formula & space group & case & theory & remark & result \\
\hline
Al$_4$HfNi$_2$Zn & #139 & substitutional tantalum on the hafnium site, sublattice concentration 1/4 & r2SCAN+SOC & doubtful: it includes the strain energy of another functional's geometry & substitutional energy 0.40 eV \\
β-MgMoO$_4$ & #12 & substitutional lead on the molybdenum site (site 1 of 2), sublattice concentration 1/4 & r2SCAN & - & onset of the high-absorption region (α ≥ 10/μm) 4.129 eV; reflectivity R(λ = 589 nm) 13.18 %; n(589 nm) 2.137; Im(ñ) at 589 nm 0.076; n(193 nm) 1.768; Im(ñ) at 193 nm 0.721 \\
CaPt2AuO6 & C2/m & F substituting for O (3-fold site), 1 in 18 & r2SCAN & - & mean density of states in a window of roughly ±0.4 eV centred on E$_F$ 0.271 states/eV per atom \\
ordered Hf$_{0.5}$Ti$_{0.5}$Rh$_3$ & #123 & neutral titanium-on-hafnium antisite, 32-atom cell, chemical potentials of the pure elements & SOGGA11 & doubtful: it includes the strain energy of another functional's geometry & ΔE$_f$ 0.40 eV \\
As$_2$B$_5$N$_3$ & #8 & substitutional silicon on the arsenic site (site 1 of 2), sublattice concentration 1/6 & LDA & doubtful: it includes the strain energy of another functional's geometry & substitutional energy -0.74 eV \\
AlRu$_2$Ti & #123 & - & r2SCAN & - & mean density of states in a window of roughly ±0.2 eV centred on E$_F$ 0.598 states/eV per atom; ⟨v$_F$⟩ 4.034 10⁵ m/s \\
NbS & #156 & substitutional chromium on the niobium site, sublattice concentration 1/18 & r2SCAN+rVV10 & - & substitutional energy 0.74 eV \\
In2FeRuGa2 & Amm2 & - & PBEsol & - & volume 16.1 Å³/atom \\
BaSr & P-3m1 & - & r2SCAN & - & unit-cell edge length a 4.408 Å; c lattice constant 14.58 Å; D$_{calc}$ 3.046 g cm⁻³; nearest-neighbor distance averaged over all atoms 4.374 Å; minimum distance between any two atoms 4.340 Å \\
Ba$_6$BiK$_3$O$_3$Sb$_2$ & #12 & - & SevenNet-l3i5 (machine-learned potential) & - & formation enthalpy -1.46 eV atom⁻¹ \\
BaSr2Pd2 & Cmc21 & (100) surface, 8.9 Å film & PBEsol & - & E$_{surf}$ 0.64 J/m2 \\
CaLaZn & #107 & - & BEEF-vdW & doubtful: it includes the strain energy of another functional's geometry & formation enthalpy -0.19 eV atom⁻¹ \\
catangasite (Ca$_3$Ga$_3$O$_{14}$Si$_2$Ta) & - & substitutional sulfur on the oxygen site (next to 1 Ga and 1 Ta), sublattice concentration 1/28 & HSE06 & - & calculated largest energy gap near the Fermi level 4.646 eV; calculated gap between the highest occupied and lowest unoccupied levels 4.646 eV \\
Cu$_7$Pt$_4$Rh & #164 & - & MACE-MPA-0 (machine-learned potential) & - & bulk modulus B 188 GPa \\
AgBiNi$_3$Pd$_3$ & #38 & - & LDA & - & calculated band gap 0.00 eV \\
Mg6VZnO8 & P4/mmm & - & B1WC & - & calculated largest energy gap near the Fermi level 1.818 eV; calculated gap between the highest occupied and lowest unoccupied levels 1.284 eV; maximum local spin moment 2.603 μ_B \\
AlCo$_2$Si$_2$ & #164 & substitutional thallium on the aluminum site, sublattice concentration 1/6 & HSEsol & - & mean density of states in a window of roughly ±0.4 eV centred on E$_F$ 0.225 states/eV per atom \\
In2SeS & P3m1 & neutral Se interstitial, 36-atom cell & HSE06+D3 & - & calculated largest energy gap near the Fermi level 1.368 eV; calculated gap between the highest occupied and lowest unoccupied levels 1.368 eV \\
N$_3$Sc$_2$Zr & #164 & substitutional lead on the zirconium site, sublattice concentration 1/4 & PBEsol & - & substitutional energy 7.63 eV \\
RuV$_{11}$ & #71 & (001) surface plane, 18.7 Å thick film & SOGGA & doubtful: it includes the strain energy of another functional's geometry & E$_{surf}$ 3.01 J/m2 \\
HfZr2Ag & P4/mmm & - & SevenNet-0 (machine-learned potential) & doubtful: it relaxed to a cell whose proportions differ from the given one's by over 8% & volume 21.9 Å³/atom \\
Hg5O4Br2 & Ibam & Zn substituting for Hg (site 1 of 3), 1 in 20 & r2SCAN+D4 & - & calculated largest energy gap near the Fermi level 0.455 eV; calculated gap between the highest occupied and lowest unoccupied levels 0.455 eV \\
CoPt2Ni & - & (100) film, about 9 Å thick ({110} on the underlying tetragonal axes), with Ru for the outermost Pt & HISS & - & calculated band gap 0.00 eV \\
ordered Mg$_{0.4}$Zn$_{0.6}$S & #119 & (100) surface plane, 3.9 Å thick film & HSE06 & - & E$_{surf}$ 0.42 J/m2 \\
ordered Li$_2$SiSe$_{0.5}$S$_{2.5}$ & #8 & - & HSE06 & doubtful: it includes the strain energy of another functional's geometry & formation energy referenced to the Cmc21 phases of Li$_2$SiS$_3$ and Li$_2$SiSe$_3$ 0.701 meV atom⁻¹ \\
Ge$_4$LaNi$_2$Y & #38 & - & SevenNet-0 (machine-learned potential) & - & volume 18.8 Å³/atom \\
Fe2P-type GePd$_2$ & - & - & PBEsol & - & mean density of states in a window of roughly ±0.4 eV centred on E$_F$ 0.238 states/eV per atom \\
As$_3$BiPd$_4$ & #44 & (010) surface plane, 6.0 Å thick film & optB88-vdW & - & mean density of states in a window of roughly ±0.2 eV centred on E$_F$ 0.657 states/eV per atom \\
ordered ZnSe$_{0.25}$Te$_{0.75}$ & #25 & - & HSE06 & - & calculated largest energy gap near the Fermi level 1.995 eV; calculated gap between the highest occupied and lowest unoccupied levels 1.995 eV \\
BaPdCl4 & Pbcn & (010) surface, 12.4 Å film & PBEsol & - & E$_{surf}$ 0.22 J/m2 \\
Rb5Cl4I & C2/m & - & r2SCAN & - & calculated direct gap E$_g$,dir 4.477 eV \\
MgHf2Zr & P4mm & (110) surface, 6.6 Å film & r2SCAN & - & mean density of states in a window of roughly ±0.2 eV centred on E$_F$ 1.248 states/eV per atom \\